First-principles data

Crystal	Space group	Case	Functional	E_vac − E_F [eV]
tetragonal MgIrZn2	I4/mmm, No. 139	(100) surface, 7.6 Å thick layer	MS-PBEl	4.1